Simulation summary

| Compound | Space group | System | measured | Method | Remark | Result |
|---|---|---|---|---|---|---|
| La3Y3Zn3AlTl2 | No. 44 | - | - | r2SCAN | without LO-TO splitting | ω_max(Γ) 235 cm⁻¹ |
| Heusler TiCo2Al | No. 225 | - | - | PET-OMat-S (machine-learned potential) | - | wavenumber of the lowest-lying optical phonon at the Brillouin zone centre (negative if imaginary) 219.6 cm⁻¹ |
| zinc blende ZnS | No. 216 | - | band gap = 3.6 eV (β, 0 K) | HSE06 | - | calculated energy gap 3.38 eV |
| ordered InP0.25As0.75 | No. 121 | - | - | r2SCAN | - | C13 47.14 GPa; C33 86.64 GPa; C44 40.53 GPa; polycrystalline Poisson's ratio ν (Hill average) 0.284; Vickers hardness HV from an empirical formula 4.584 GPa; vL (polycrystal) 4.342 km/s |
| CaMgAgAlS4 | No. 82 | - | - | PBEsol | - | hole conductivity effective mass (directional harmonic mean) 1.930 m0; isotropic shear modulus μ (Hill approximation) 11.87 GPa; isotropic Young's modulus in the Voigt–Reuss–Hill (VRH) scheme 33.33 GPa; largest normal-mode wavenumber at the simulation cell's Brillouin-zone center 419.9 cm⁻¹; mixing enthalpy with respect to I-42m Mg2AgAlS4 and I-42m Ca2AgAlS4 -2.832 meV per atom; polycrystalline Poisson's ratio ν (Hill average) 0.404 |
| Mg2Hf2Pd | I4/mmm | - | - | OFR2 | - | formation energy -0.14 eV per atom |
| GaGeP | No. 156 | - | - | PBEsol0 | - | calculated smallest direct gap 2.197 eV |
| tin tantalum niobium oxide (SnTaNbO6) | No. 8 | - | - | SevenNet-l3i5 (machine-learned potential) | - | average volume per atom 15.0 Å3/atom |
| intermetallic TaVIn | No. 74 | - | - | HSE06 | without LO-TO splitting | ω_max(Γ) 384 cm⁻¹ |
| MgTiZnGa | Pmmm | - | - | HSEsol | - | density of states within about 0.2 eV of the Fermi energy 0.327 states/eV per atom; Fermi-surface average of vF 5.737 10⁵ m/s |
| MgSiSe3 | No. 148 | - | - | PBEsol | - | formation energy -0.64 eV per atom |
| cesium strontium ruthenium oxide (Cs2SrRuO6) | No. 225 | - | - | LDA | - | isotropic shear modulus μ (Hill approximation) 44.09 GPa; isotropic Young's modulus in the Voigt–Reuss–Hill (VRH) scheme 113.6 GPa; C11 178.7 GPa; C12 44.60 GPa; C44 33.10 GPa |
| HfZr2S2Se4 | No. 156 | +1.5% equibiaxial strain in (0001) | - | r2SCAN+D3(BJ) | - | calculated energy gap 0.83 eV |
| Ba2Cu2CoO2Se2 | No. 139 | - | - | PET-OMat-S (machine-learned potential) | doubtful: it relaxed to a cell whose proportions differ from the given one's by over 8% | wavenumber of the lowest-lying optical phonon at the Brillouin zone centre (negative if imaginary) 25.06 cm⁻¹ |
| Al2GeO | No. 122 | - | - | PBEsol | - | density of states within about 0.2 eV of the Fermi energy 0.087 states/eV per atom |
| intermetallic CaPtZn2 | No. 123 | - | - | r2SCAN+SOC | - | density of states within about 0.2 eV of the Fermi energy 0.381 states/eV per atom |